Computed values

* otherwise clean (110)-oriented InSb surface, reaction CH3* + H* → CH4(g) (recombinative desorption) at two top atoms that face each other across a trough (In-CH3 and Sb-H), 1.80 nm² cell: r2SCAN+rVV10 d(C–H) at the TS (bond formed) 1.66 Å, transition-state interatomic distance of the In–C bond broken in the reaction 2.39 Å, transition-state interatomic distance of the Sb–H bond broken in the reaction 1.91 Å, lower-bound estimate of the transition structure's imaginary frequency 1054 cm-1